formula & symmetry & case & method & remark & result \\
\hline
gaseous IrI3 & - & name: iridium triiodide & r²SCAN-D4//ωB97X-D3(BJ) & a ground state's spin is unsure & electronic energy of the triplet state with respect to the singlet state -0.19 eV; singlet–quintet electronic energy gap (E$_{quintet}$ − E$_{singlet}$) -0.07 eV \\
adsorbed MoOBr$_4$ on the Mo–Si-terminated t-MoSi$_2$(110) surface (t = tetragonal) & - & - & rev-vdW-DF2 & - & Mo–O bond distance in the adsorbate 1.84 Å \\
wurtzite AlN doped with 33.3% In on the cation sites & - & (0001) film, equibiaxial strain +3%, one SQS realization, cell contents Al$_{32}$In$_{16}$N$_{48}$ & r2SCAN & not checked against measurements & lattice parameter a 3.345 Å; c-axis length 5.133 Å \\
alpha-Ga$_2$O$_3$ & R$\bar{3}$c, no. 167 & Si$_\text{O}$ & r²SCAN with HSE06 band edges & a charge may not be stable; the host's gap may be too narrow & (2+/0) transition level above the valence band 4.03 eV; (2+/0) transition level below the conduction band 0.61 eV; (0/2−) transition level above the valence band 4.64 eV; (0/2−) transition level below the conduction band 0.00 eV \\
ZrC & Fm$\bar{3}$m, no. 225 & copper diffusion via vacancies, replacing zirconium, with a zirconium-site vacancy as its partner & r2SCAN & this method missed its lab check; a lower path may be missing & activation energy of diffusion at a fixed vacancy concentration 0.83 eV \\
Si-Si cleavage step of SiGe etching by aqueous HF (modeled with the Si(GeH$_3$)$_2$(OH)-SiH$_3$ cluster) & - & with 3 extra explicit water molecules and 1 M etchant, via an associative route & ωB97M-V/C-PCM//B3LYP-D4 & this method missed its lab check & G(reactant complex) − G(separated reactants) at 25 °C 23.7 kJ/mol; free energy of TS1 with respect to the isolated reactants at 25 °C (Si–F formation with 2 H transfers) 69.6 kJ/mol; ΔG(separated reactants → intermediate adduct) at 25 °C 65.2 kJ/mol; ΔG(TS2) vs. separated reactants (Si–Si cleavage, 2 H transfers, 25 °C) 109.1 kJ/mol; Gibbs free energy of the product complex relative to the separated reactants at 25 °C -85.2 kJ/mol \\
defect complex of Sn_In and H near the interface of amorphous HfO$_2$ on amorphous In$_3$GaZn$_2$O$_8$ & - & 1.5 angstroms inside the In$_3$GaZn$_2$O$_8$ (amorphous) from interface 1 & HSE06 & one site in one model; not checked against measurements & energy change on passivation, atoms exchanged with H$_2$ molecules, Fermi level at midgap of amorphous In$_3$GaZn$_2$O$_8$ (negative if exothermic) -1.74 eV \\
wurtzite GaN(0001) film sandwiched between N-terminated TaN(111) electrodes under short-circuit conditions & - & sharp-interface monodomain model, 8 cation planes, TaN (NaCl prototype, Fm-3m) strained to the film's in-plane cell & PBEsol with a finer k-mesh on r²SCAN+rVV10 geometries & the same calculation in HSE06 missed its lab check; an electrode reconstructed; in GaN, electron barriers came out too high and hole barriers too low & φ$_{Bn}$ at the interface where P points from the electrode into the film 0.91 eV; electron injection barrier at the electrode to which the polarization points 0.61 eV; Schottky barrier for holes Φ$_{Bp}$ (P away from the contact) 1.01 eV; Schottky barrier for holes Φ$_{Bp}$ (P toward the contact) 1.32 eV \\
Os & P6$_3$/mmc, no. 194 & isolated 0.43 nm thick (0001) slab, number of atomic layers N = 2 & PBEsol on rescaled r²SCAN geometries & not checked against measurements & excess energy with respect to bulk at 0 K 1.292 eV/atom; excess energy normalized by the nominal surface area at 0 K 3.20 J/m^2 \\
non-crystalline In-Zn oxide of metal composition In:Zn = 5:1 & - & In atom (with a share of the trapped electrons; neighbours O at 2.14, 2.16, 2.20 and 2.34 Å; nearest metal In at 3.08 Å; 3.84 Å from the defect) at interstitial H (charge -1; as a hydroxyl; nearest metals In at 2.7 Å, In at 2.8 Å, In at 2.8 Å, In at 2.8 Å and In at 2.9 Å) & r²SCAN ΔSCF & not checked against measurements; a learned potential made the glass; metals trap two of the electrons, and in HSE06 such forms are almost never as stable as charge +1; includes a lasting rearrangement of the glass; without the cell's charged background, about 0.2 eV higher per unit of positive charge & ΔE$_B$(In 3d) with respect to the pristine-film In average -0.17 eV \\
bare Cu2O(111) & - & reaction Cu* + WCl6(g) → [1 W in Cu's place, with 5 Cl adsorbed]* + CuCl(g) at a top Cu atom (originally bonded to 1 O), 1.24 nm² cell & rev-vdW-DF2//r²SCAN+rVV10 & not checked against measurements; a state may be metastable; its electronic state is in doubt; the new atom lies far from the old one's site & calculated reaction energy of the conversion reaction -3.79 eV \\
pseudomorphic Ag on Al(100) & - & - & r²SCAN+rVV10 & - & lattice misfit of the film to the substrate, relative to the film's own fcc (100) (positive = film under tensile strain) -2.1 % \\
RuAl & Pm$\bar{3}$m, no. 221 & step (edge ∥ [011]) on the (100) surface (Al termination), unreconstructed, one layer high, from the vicinal (3 -1 1) surface with terraces 6.3 Å wide, third lowest-energy edge termination in PBEsol at midway chemical potentials, whose least coordinated atom is Al with 7 neighbours, with 1 fewer Al atom per period than the crystal and its terraces would have & RPBE on rescaled PBEsol geometries & such dipoles came out smaller than the few measured ones & step dipole per period along the edge (positive values lower the work function) -0.821 D \\
clean W(110) single-crystal surface & - & ordered monolayer of the thiol C11H24S (R-SH → RS* + ½ H2, R = undecyl), surface density 4.04 molecules per nm², 2 in each cell & rev-vdW-DF2 & this kind of calculation missed its lab check; such changes were mostly too negative & work function shift ΔΦ on coating -2.03 eV \\
the gas-phase dissociative electron attachment e⁻ + HfCl(NH2)3 → Hf(NH2)3⁻ + Cl & - & - & r²SCAN-D4//ωB97X-D3(BJ) & not checked against measurements & thermodynamic threshold energy at 0 K 5.39 eV \\
a-Si$_3$N$_4$ with 4.3 NH$_2$/nm² and 4.3 NH/nm² & - & reaction Ru(tmm)(CO)3 → Ru(tmm)(CO)2* + CO (Ru(tmm)(CO)3 = tricarbonyl(trimethylenemethane)ruthenium) at a full inhibitor layer of butylamine (bound by BuNH2 → C4H11N*; 1.7 per nm²), slab cell with a surface area of 1.16 nm² & rev-vdW-DF2//r²SCAN+rVV10 & not checked against measurements; its edge-sharing tetrahedra may be unusually reactive; one patch of a glass that a learned potential made; the reference layer relaxed to a lower form; the slab has a lower form & reaction energy before product desorption, relative to the separated reactants 0.48 eV; reaction energy from the separated reactants to the separated products 0.55 eV \\
In-Ga-Zn oxide (amorphous, 2:1:1 metal atomic ratio) & - & Zn atom (bonded to 5 O; 3.12 Å from the defect) at an O vacancy (charge +2; the missing O was bonded to 2 In and 2 Ga; nearest metals In at 2.2 Å, In at 2.5 Å, Ga at 2.5 Å, Ga at 2.6 Å and In at 3.0 Å) & LAK on r²SCAN geometries & such values missed their lab check; a learned potential made the glass; includes a lasting rearrangement of the glass & C_Q(⁶⁷Zn) -20.0 MHz \\
the intermediate in the aqueous cleavage of the Si-N bond of Si(OH)3-NH2 (a cluster model of silicon nitride) by HF with H3PO4 & - & 3 further explicit waters, etchant at 1 mol/L, its parts already together, associative path; at this point: adduct & ωB97M-V/SMD//B3LYP-D4 & - & WBI of the Si–N bond to the leaving group 0.42; IAO atomic charge at the Si centre 1.91 e; leaving-nitrogen IAO charge -0.77 e; Wiberg bond order (WBO) of the new silicon–fluorine bond 0.52 \\
bare Cu(100) & - & O atom (in ClMoO2; bonded to Mo, and to 2 Cu of the surface) of reacted MoO2Cl2 (split into ClMoO2 (on Cu) and Cl (on Cu)), coverage 0.99 per nm² & RPBE ΔSCF on r²SCAN+rVV10 geometries & its lab check passed, but had no case like this; other products may be lower & binding energy E$_b$ of the oxygen 1s level with respect to the Fermi energy after calibration to one experimental line 530.39 eV \\
trimethylchlorosilane adsorbed on clean MgO(100) & - & coverage 0.71 per nm², reacted: split into SiC3H9 (on O) and Cl (on Mg), 1 Si-Cl bond opened & rev-vdW-DF2//r²SCAN+rVV10 & not checked against measurements; other products may be lower & reactive adsorption energy from the gas (negative if exothermic) -0.69 eV \\
Al-for-Cu substitution in amorphous Cu$_{50}$Zr$_{50}$ & - & sample mean, one value per site & r2SCAN & not checked against measurements; a learned potential made the glass; some hops end in hardly any well; only 2 sites gave a value; sites were chosen for an easy hop of the host's atom & energy barrier for hopping into an adjacent Cu vacancy 1.50 eV \\
dimerized (100) face of Si$_{0.5}$Ge$_{0.5}$ (2×1 reconstruction, every dimer atom singly Cl-terminated) & - & reaction Cl* + SiH2Cl2 → H* + SiHCl3, slab cell with a surface area of 1.22 nm² & r²SCAN+rVV10 & this method missed its lab check on barriers; one random arrangement of the alloy & E$_{TS}$ − E$_{IS}$, with the adsorbed state as initial state (IS) 1.38 eV; E$_{TS}$ relative to the separated reactants 1.13 eV \\
Zr/1H-MoSe$_2$ free-standing monolayer with one Se2 double vacancy, both Se atoms of a column removed (one Zr atom) & - & - & RPBE on r²SCAN+rVV10 geometries & not checked against measurements; leaving the opening costs more & through-sheet diffusion barrier from where the atom lands 2.45 eV \\
Ti-substituted Rh(100) (one host atom replaced in the top layer) & - & - & r²SCAN+rVV10 on rescaled rev-vdW-DF2 geometries & the same calculation in rev-vdW-DF2 missed its lab check on pure metals & Ti-for-Rh substitution energy vs. solid titanium and rhodium -2.20 eV; impurity segregation energy, E(this site) − E(same site type 3.7 Å deep) 0.15 eV \\